First-principles data

| crystal | symmetry | case | functional | result |
|---|---|---|---|---|
| cubic nickel trifluoride | Pm3̄m, no. 221 | - | SOGGA | volume 13 Å³ per atom |
| triclinic AgAu₅Sn₄Sb₄ | P1̄, no. 2 | at 2 GPa | DFT-PBEsol | density of states within about 0.4 eV of the Fermi level 0.390 states/eV per atom |